Simulation summary

diffusion of the interstitial B along the Σ3 (112)[1-10] symmetric tilt grain boundary in L12 Al3Sc by PBEsol (remark: not checked against measurements) -> segregation energy relative to the same defect in bulk Al₃Sc (negative = favourable) -1.16 eV